DFT results

Formula & System & Functional & Remark & Result \\
\hline
monolayer HfSe2 on a polar monolayer of CuBiP2Se6 & √3×√3 on 1×1 cells, rotated by 30°, the polar layer strained to fit, the polar layer's dipole towards HfSe2, which lies on its side with the Cu & optB86b-vdW & not checked against measurements & V(top vacuum) − V(bottom vacuum) 0.204 V \\
aqueous cleavage of the Si-O bond of Si(CF$_{3}$)(OH)$_{2}$-OSiH$_{3}$ (a cluster model of a low-k film or a silane's monolayer) by HF$_{2}$⁻ & 3 additional explicit water molecules, 1 M etchant, associative mechanism & ωB97M-V/SMD//B3LYP-D4 & this method missed its lab check; in ωB97M-V/SMD it lies below a neighboring minimum, so is no barrier from that side; the vibrations don't confirm a saddle & ΔG(separated reactants → TS2) at 25 °C (H transfer) 4.8 kJ mol⁻¹ \\